DFT results

ordered W0.5Mo0.5S0.5Se1.5 (#156), (0001) in-plane biaxial strain of +1% by PBE+D3(BJ) => out-of-plane strain ε_⊥ for the (0001) orientation -0.372 %
InSe (R3m), +0.75% biaxial strain in the (0001) plane by PBE+D3(BJ) => out-of-plane strain ε_⊥ for the (0001) orientation -0.599 %
Cu3Se2Te (#156), (0001) in-plane biaxial strain of +1% by DFT (PBEsol) => out-of-plane strain ε_⊥ for the (0001) orientation -0.605 %
ReMo3S8 (#187), (0001) in-plane biaxial strain of -1.5% by PBE+D3(BJ) => out-of-plane strain ε_⊥ for the (0001) orientation 0.877 %
ordered Ge1.5Si1.5N4 (#174), (0001) in-plane biaxial strain of -1.5% by DFT (PBEsol) => out-of-plane strain ε_⊥ for the (0001) orientation 0.716 %
Al3NPAs (P3m1), -1% biaxial strain in the (0001) plane by DFT (PBEsol) => out-of-plane strain ε_⊥ for the (0001) orientation 0.769 %
hexagonal WC (P-6m2), +1% biaxial strain in the (0001) plane by DFT (PBE) => out-of-plane strain ε_⊥ for the (0001) orientation -0.349 %
1T-CrSe2, (0001) in-plane biaxial strain of +0.75% by rev-vdW-DF2 => out-of-plane strain ε_⊥ for the (0001) orientation -0.635 %
ordered Ta0.5Nb0.5C (#166), (0001) in-plane biaxial strain of -1.5% by DFT-LDA => out-of-plane strain ε_⊥ for the (0001) orientation 1.143 %
GaIn3Sc3N7 (#160), (0001) in-plane biaxial strain of +2.25% by DFT (PBEsol) => out-of-plane strain ε_⊥ for the (0001) orientation -1.124 %
ordered Ge0.5Si2.5N4 (#166), (0001) in-plane biaxial strain of +1.5% by DFT (PBEsol) => out-of-plane strain ε_⊥ for the (0001) orientation -0.378 %
ordered FeGe0.25Si0.75 (#146), (0001) in-plane biaxial strain of +3% by DFT (PBE) => out-of-plane strain ε_⊥ for the (0001) orientation -1.834 %
In3Sc4N7 (#166), (0001) in-plane biaxial strain of -1% by DFT (PBE) => out-of-plane strain ε_⊥ for the (0001) orientation 0.489 %
ordered Mg0.5Zn0.5O (#166), (0001) in-plane biaxial strain of -0.75% by DFT (PBE) => out-of-plane strain ε_⊥ for the (0001) orientation 0.425 %
TiMnO3 (#161), (0001) in-plane biaxial strain of +1.5% by r2SCAN meta-GGA => out-of-plane strain ε_⊥ for the (0001) orientation -1.295 %
V5ZrCN5 (#156), (0001) in-plane biaxial strain of +1% by r2SCAN meta-GGA => out-of-plane strain ε_⊥ for the (0001) orientation -0.435 %